{"compound": "rearranged form of bare β-Si3N4(0001)", "system": "one impact of a neutral 15 eV Ar atom, incident along the normal, aimed at a point 0.1 Å from the highest Si atom, on a line that passes 0.10 Å from Si 0.6 Å below the top and 1.66 Å from N at the top, slab at 0 K, depths below the host's highest atom, negative above it", "method": "r2SCAN molecular dynamics", "remark": "one trajectory, not a mean", "instantaneous projectile kinetic energy (t = 68 fs) [eV]": 2.12, "instantaneous projectile kinetic energy (t = 87.8 fs) [eV]": 2.29, "instantaneous projectile kinetic energy (t = 106.7 fs) [eV]": 2.32, "instantaneous projectile kinetic energy (t = 125.1 fs) [eV]": 2.31}
{"compound": "hydroxylated monoclinic HfO2(-111), with 2.3 terminal OH and 2.3 bridging OH per nm²", "system": "one impact of a neutral 25 eV Ar atom, incident along the normal, on a line that passes 0.89 Å from O 1.8 Å below the top and 1.97 Å from O 1.3 Å below the top, slab at 0 K, at the moment of the greatest force on the projectile", "method": "r2SCAN molecular dynamics", "remark": "the total energy wasn't well conserved; one trajectory, not a mean", "kinetic energy of the projectile [eV]": 4.49}
{"compound": "clean (110) surface of molybdenum", "system": "one impact of a neutral 25 eV Ar atom, incident perpendicular to a 0 K slab, targeted 0.1 Å from the uppermost Mo atom, undeflected path passing 0.10 Å from a top Mo atom and 1.47 Å from one 2.1 Å below the top, depths positive below and negative above the uppermost host atom", "method": "r2SCAN molecular dynamics", "remark": "one trajectory, not a mean", "instantaneous projectile kinetic energy (t = 41.7 fs) [eV]": 5.70, "instantaneous projectile kinetic energy (t = 53.7 fs) [eV]": 6.43, "instantaneous projectile kinetic energy (t = 65.3 fs) [eV]": 6.58, "instantaneous projectile kinetic energy (t = 76.8 fs) [eV]": 6.60}
{"compound": "WSe2 monolayer", "system": "one impact of a neutral 15 eV Ar atom, normal incidence (polar angle 0°), impact parameter 0.1 Å to the highest W atom and 1.84 Å and 1.87 Å to two top-layer Se atoms, slab temperature 0 K, depths below the host's topmost atom, negative above", "method": "r2SCAN molecular dynamics", "remark": "one trajectory, not a mean", "instantaneous projectile kinetic energy (t = 1.3 fs) [eV]": 15.02, "instantaneous projectile kinetic energy (t = 8.9 fs) [eV]": 14.91, "instantaneous projectile kinetic energy (t = 16.7 fs) [eV]": 14.07, "instantaneous projectile kinetic energy (t = 24.9 fs) [eV]": 10.55, "instantaneous projectile kinetic energy (t = 35.9 fs) [eV]": 2.51, "instantaneous projectile kinetic energy (t = 38.7 fs) [eV]": 1.20}